First-principles data

1. zinc-blende GaP, Va$_{\mathrm{P}}$–N$_{\mathrm{P}}$, charge -1, atom: Ga with 1 N at 2.08 Å, 2 P at 2.44 to 2.60 Å and 1 Ga at 2.84 Å, 2.1 Å from the defect: r2SCAN ΔSCF (remark: such values missed their lab check, which had only other elements; one k-point can split like atoms by about 0.3 eV) Ga 2p core-level shift (CLS) referenced to the ideal bulk crystal -0.46 eV, Ga 2p initial-state CLS vs. defect-free bulk -0.40 eV, final-state contribution to the Ga 2p core-level shift relative to the perfect crystal -0.06 eV
2. amorphous gallium-zinc oxide (2:1 Ga:Zn), Ga atom (neighbours O at 1.86, 1.88 and 1.94 Å; H at 1.56 Å; nearest metal Ga at 3.13 Å; 1.56 Å from the defect) at an O vacancy holding one H (charge -1; as H on metal; the missing O was bonded to 3 Ga; nearest metals Ga at 1.5 Å, Ga at 1.7 Å, Ga at 2.1 Å, Zn at 3.6 Å and Ga at 3.6 Å): LAK ΔSCF on r2SCAN geometries (remark: not checked against measurements; a learned potential made the glass; metals trap two of the electrons; without the cell's charged background, about 0.2 eV higher per unit of positive charge) ΔE$_{B}$(Ga 2p) with respect to the pristine-film Ga average -0.15 eV
3. amorphous multicomponent oxide with In, Ga and Zn cations in a mole ratio of 2:1:1, Ga atom (with a share of the trapped electrons; neighbours O at 1.85, 1.85 and 2.00 Å; nearest metal Ga at 2.43 Å; 1.7 Å from the defect) at an O vacancy (charge 0; the missing O was bonded to 1 In and 2 Ga; nearest metals Ga at 1.1 Å, Ga at 1.7 Å, In at 2.6 Å, In at 3.0 Å and Zn at 3.3 Å): HSE06 ΔSCF on r2SCAN geometries (remark: not checked against measurements; a learned potential made the glass) ΔE$_{B}$(Ga 2p) with respect to the pristine-film Ga average -0.59 eV
4. amorphous gallium-zinc oxide (1:1 Ga:Zn), Ga atom (with a share of the trapped electrons; neighbours O at 1.86, 1.90 and 1.95 Å; nearest metal Zn at 2.40 Å; 4.0 Å from the defect) at interstitial H (charge -1; as a hydroxyl; nearest metals Zn at 2.4 Å, Ga at 2.4 Å, Zn at 2.4 Å, Zn at 2.6 Å and Ga at 3.2 Å): r2SCAN ΔSCF (remark: not checked against measurements; a learned potential made the glass; metals trap two of the electrons; includes a lasting rearrangement of the glass; without the cell's charged background, about 0.2 eV higher per unit of positive charge) ΔE$_{B}$(Ga 2p) with respect to the pristine-film Ga average -0.66 eV
5. amorphous gallium-zinc oxide (5:1 Ga:Zn), Ga atom (with a share of the trapped electrons; neighbours O at 1.89, 1.89 and 1.91 Å; nearest metal Ga at 2.41 Å; 1.41 Å from the defect) at an O vacancy (charge 0; the missing O was bonded to 3 Ga and 1 Zn; nearest metals Ga at 1.4 Å, Ga at 1.8 Å, Zn at 2.6 Å, Ga at 2.8 Å and Ga at 3.5 Å): HSE06 ΔSCF on r2SCAN geometries (remark: not checked against measurements; a learned potential made the glass; includes a lasting rearrangement of the glass) ΔE$_{B}$(Ga 2p) with respect to the pristine-film Ga average -0.59 eV
6. Al$_{0.25}$Ga$_{0.75}$N with Si$_{3}$N$_{4}$ films on its polar faces, Ga atom (bonded to 3 N at 1.85 to 1.99 Å; 1.9 Å from the defect's centre; 1.4 Å into the Al0.25Ga0.75N from the interface at the N face (000-1) of Al0.25Ga0.75N) at an N vacancy (charge +1; 0.8 Å into the Al0.25Ga0.75N from the interface at the N face (000-1) of Al0.25Ga0.75N) in a stack: r2SCAN ΔSCF on HSE06 geometries (remark: atoms' shifts narrowly missed their lab check; one small model of the interface) Ga 2p core-level shift relative to the mean binding energy inside defect-free Al$_{0.25}$Ga$_{0.75}$N 0.48 eV
7. amorphous Ga2O3, Ga atom (neighbours O at 1.88, 1.93, 1.97, 2.02 and 2.24 Å; nearest metal Ga at 2.70 Å; 3.68 Å from the defect) at an O vacancy (charge +2; the missing O was bonded to 3 Ga; nearest metals Ga at 1.7 Å, Ga at 2.0 Å, Ga at 2.8 Å, Ga at 3.3 Å and Ga at 3.3 Å): r2SCAN ΔSCF (remark: not checked against measurements; a learned potential made the glass; includes a lasting rearrangement of the glass; without the cell's charged background, about 0.2 eV higher per unit of positive charge) ΔE$_{B}$(Ga 2p) with respect to the pristine-film Ga average 0.69 eV
8. amorphous multicomponent oxide with In, Ga and Zn cations in a mole ratio of 1:4:1, Ga atom (with a share of the trapped electrons; neighbours O at 1.88, 1.89 and 2.01 Å; nearest metal Ga at 2.43 Å; 1.48 Å from the defect) at an O vacancy (charge 0; the missing O was bonded to 3 Ga; nearest metals Ga at 1.5 Å, Ga at 1.6 Å, Ga at 2.6 Å, Ga at 3.5 Å and Zn at 3.5 Å): HSE06 ΔSCF on r2SCAN geometries (remark: not checked against measurements; a learned potential made the glass) ΔE$_{B}$(Ga 2p) with respect to the pristine-film Ga average -0.47 eV
9. amorphous Al$_{2}$O$_{3}$ on (-201) β-Ga$_{2}$O$_{3}$, Ga atom (bonded to 4 O at 1.81 to 2.19 Å; 3.0 Å from the defect's centre; 4.3 Å into the β-Ga2O3 from the interface) at an O vacancy (charge +2; 3.1 Å into the β-Ga2O3 from the interface) in a stack: PBEsol ΔSCF on HSE06 geometries (remark: atoms' shifts narrowly missed their lab check; one small model of the interface; the glass has partly ordered) E$_{B}$(Ga 2p, with defect) − E$_{B}$(Ga 2p, same atom without defect) 1.00 eV, Ga 2p binding-energy shift excluding final-state screening, vs. the same atom with no defect 1.06 eV, final-state component of the Ga 2p CLS vs. the same atom in the defect-free cell -0.06 eV
10. amorphous Ga-Zn oxide (Ga:Zn = 1:5), Ga atom (neighbours O at 1.81, 1.86, 1.86 and 1.87 Å; nearest metal Zn at 2.73 Å), defect-free, quenched sample 6: r2SCAN ΔSCF (remark: not checked against measurements; a learned potential made the glass) ΔE$_{B}$(Ga 2p) with respect to the pristine-film Ga average 0.08 eV
11. Al2O3 on GaN(0001), Ga atom (bonded to 3 N at 1.93 to 1.97 Å; 1.9 Å from the defect's centre; 1.7 Å into the GaN from the interface at the N face (000-1) of GaN) at an N vacancy (charge +1; 0.9 Å into the GaN from the interface at the N face (000-1) of GaN) in a stack: PBEsol ΔSCF on HSE06 geometries (remark: atoms' shifts narrowly missed their lab check; one small model of the interface; the glass has partly ordered) Ga 2p core-level shift relative to the mean binding energy inside defect-free GaN 0.45 eV, initial-state component of the Ga 2p binding-energy shift, referenced to the average peak position inside the pristine GaN 0.81 eV, total Ga 2p BE shift minus its initial-state part (ref. mean line inside defect-free GaN) -0.36 eV
12. amorphous multicomponent oxide with In, Ga and Zn cations in a mole ratio of 1:1:2, Ga atom (neighbours O at 1.82, 1.85 and 1.87 Å; H at 1.65 Å; nearest metal Ga at 3.00 Å; 1.65 Å from the defect) at an O vacancy holding two H (charge +2; as one H on metal and a hydroxyl; the missing O was bonded to 1 Ga and 2 Zn; nearest metals Ga at 1.9 Å, Zn at 2.0 Å, Zn at 2.5 Å, Ga at 3.3 Å and Zn at 3.4 Å): r2SCAN ΔSCF (remark: not checked against measurements; a learned potential made the glass; without the cell's charged background, about 0.2 eV higher per unit of positive charge) ΔE$_{B}$(Ga 2p) with respect to the pristine-film Ga average 0.31 eV
13. amorphous In-Ga-Zn oxide (In:Ga:Zn = 10:1:1), Ga atom (neighbours O at 1.81, 1.81, 1.91 and 2.00 Å; nearest metal In at 2.85 Å; 2.14 Å from the defect) at an O vacancy (charge +2; the missing O was bonded to 2 In and 1 Ga; nearest metals Ga at 2.1 Å, In at 2.4 Å, In at 2.4 Å, Zn at 2.9 Å and In at 3.5 Å): LAK ΔSCF on r2SCAN geometries (remark: not checked against measurements; a learned potential made the glass; without the cell's charged background, about 0.2 eV higher per unit of positive charge) ΔE$_{B}$(Ga 2p) with respect to the pristine-film Ga average 0.38 eV
14. zinc-blende GaAs (F-43m), Ga on As's site next to a vacancy of As, charge -1, atom: Ga with 3 As at 2.39 to 2.40 Å, 2.9 Å from the defect: HSE06 ΔSCF on r2SCAN geometries (remark: such values missed their lab check, which had only other elements; one k-point can split like atoms by about 0.3 eV) Ga 2p core-level shift (CLS) referenced to the ideal bulk crystal 0.41 eV
15. amorphous InGaZnO4 of low density (5.24 g/cm³), Ga atom (neighbours O at 1.80, 1.84, 1.85 and 1.91 Å; nearest metal In at 3.11 Å; 3.76 Å from the defect) at interstitial H (charge +1; as a hydroxyl; nearest metals Ga at 2.4 Å, Ga at 2.6 Å, In at 2.8 Å, In at 3.1 Å and Zn at 3.3 Å): LAK ΔSCF on r2SCAN geometries (remark: not checked against measurements; a learned potential made the glass; includes a lasting rearrangement of the glass; without the cell's charged background, about 0.2 eV higher per unit of positive charge) ΔE$_{B}$(Ga 2p) with respect to the pristine-film Ga average 0.31 eV
16. 4H-SiC (P6$_{3}$mc), Ga$_{\mathrm{Si}}$–Be$_{\mathrm{Si}}$, 4H polytype, charge -1, on the Si site with 4 C at 1.89 to 1.90 Å, atom: Ga with 4 C at 1.98 to 2.06 Å, part of the defect: r2SCAN ΔSCF (remark: such values missed their lab check, which had only other elements; the ground state's spin is unsure) ΔE$_{B}$(Ga 2p) relative to Ga_Si (q = -1) 0.20 eV, initial-state contribution to the Ga 2p core-level shift relative to substitutional Ga on the Si site in charge state -1 0.40 eV, final-state screening term in ΔE$_{B}$(Ga 2p) relative to Ga_Si(q = -1) -0.20 eV
17. amorphous gallium-zinc oxide (1:2 Ga:Zn), Ga atom (with a share of the trapped electrons; neighbours O at 1.87, 1.91 and 1.93 Å; nearest metal Zn at 2.51 Å; 1.66 Å from the defect) at an O vacancy (charge 0; the missing O was bonded to 1 Ga and 3 Zn; nearest metals Zn at 1.4 Å, Ga at 1.7 Å, Zn at 1.9 Å, Zn at 2.4 Å and Zn at 3.4 Å): r2SCAN ΔSCF (remark: not checked against measurements; a learned potential made the glass) ΔE$_{B}$(Ga 2p) with respect to the pristine-film Ga average -0.55 eV
18. amorphous indium-gallium oxide (1:2 In:Ga), Ga atom (neighbours O at 1.84, 1.86, 2.08 and 2.18 Å; H at 1.54 Å; nearest metal Ga at 3.08 Å; 1.54 Å from the defect) at an O vacancy with two H 3.5 and 4.1 Å away (charge 0; as two H on metals; the missing O was bonded to 1 In and 2 Ga; the metals nearest to the vacant site are Ga at 2.0 Å, In at 2.0 Å, Ga at 2.3 Å, In at 3.0 Å and In at 3.5 Å): LAK ΔSCF on r2SCAN geometries (remark: not checked against measurements; a learned potential made the glass) ΔE$_{B}$(Ga 2p) with respect to the pristine-film Ga average -0.14 eV
19. a-SiO$_{2}$ on a-InGaZnO$_{4}$, Ga atom (bonded to 3 O at 1.80 to 1.83 Å and 1 F at 1.91 Å; bonded to the added F; 5.8 Å into the amorphous InGaZnO4 from the interface) at an O vacancy with added F (charge +1; 6.4 Å into the amorphous InGaZnO4 from the interface) in a stack: HSE06 ΔSCF (remark: atoms' shifts narrowly missed their lab check; one small model of the interface) gallium 2p binding energy minus its average over the interior of the amorphous InGaZnO$_{4}$ lacking the defect 0.64 eV
20. amorphous In-Ga oxide (In:Ga = 1:5), Ga atom (with a share of the trapped electrons; neighbours O at 1.87, 1.91 and 1.94 Å; nearest metal Ga at 2.47 Å; 1.45 Å from the defect) at an O vacancy (charge 0; the missing O was bonded to 3 Ga; nearest metals Ga at 1.4 Å, Ga at 1.7 Å, Ga at 2.1 Å, Ga at 3.1 Å and Ga at 3.6 Å): r2SCAN ΔSCF (remark: not checked against measurements; a learned potential made the glass) ΔE$_{B}$(Ga 2p) with respect to the pristine-film Ga average -0.05 eV
21. hafnium zirconium oxide (HfZrO$_{4}$) (Pc), Ta$_{\mathrm{Hf}}$–Ga$_{\mathrm{Hf}}$, polar orthorhombic phase, Hf and Zr in alternate (001) planes, charge -2, atom: Ga with 5 O at 1.99 to 2.47 Å, part of the defect: HSE06 ΔSCF on r2SCAN geometries (remark: such values missed their lab check, which had only other elements) ΔE$_{B}$(Ga 2p) relative to Ga_Hf (q = -1) -2.00 eV
22. GaN with SiO$_{2}$ films on its polar faces, Ga atom (bonded to 1 F at 1.77 Å and 3 N at 1.93 to 1.96 Å; bonded to the added F; 0.8 Å into the GaN from the interface at the Ga face (0001) of GaN) at an O vacancy with added 2 F (charge 0; 0.9 Å into the amorphous SiO2 from the interface at the Ga face (0001) of GaN) in a stack: PBEsol ΔSCF on HSE06 geometries (remark: atoms' shifts narrowly missed their lab check; one small model of the interface) E$_{B}$(Ga 2p, with defect) − E$_{B}$(Ga 2p, same atom without defect) -0.69 eV, Ga 2p binding-energy shift excluding final-state screening, vs. the same atom with no defect -0.91 eV, final-state component of the Ga 2p CLS vs. the same atom in the defect-free cell 0.22 eV
23. monoclinic ZrO2 (P21/c), Ga on Zr's site next to Sr on Zr's site, charge -3, atom: Ga with 6 O at 1.87 to 2.24 Å, part of the defect: PBEsol ΔSCF on r2SCAN geometries (remark: such values missed their lab check, which had only other elements) ΔE$_{B}$(Ga 2p) relative to Ga_Zr (q = -1) -0.47 eV
24. amorphous multicomponent oxide with In, Ga and Zn cations in a mole ratio of 2:3:1, Ga atom (neighbours O at 1.85, 1.93, 1.96, 1.98 and 2.12 Å; nearest metal Ga at 3.09 Å), pristine structure from quench run 8: r2SCAN ΔSCF (remark: not checked against measurements; a learned potential made the glass) ΔE$_{B}$(Ga 2p) with respect to the pristine-film Ga average 0.23 eV